r²SCAN predicts that silicon on the oxygen site in rutile germanium dioxide has a Si–O nearest-neighbour bond length for charge +6 of 1.68 Å and an off-center displacement of Si (charge state +6) of 1.57 Å.
HSE predicts that silicon on the zinc site in ordered Mg₀.₅Zn₀.₅O (Pmc2₁) (an ordered alloy) (remark: this charge state isn't settled) has a Si–O nearest-neighbour bond length for charge +2 of 1.66 Å and an off-center displacement of Si (charge state +2) of 0.02 Å.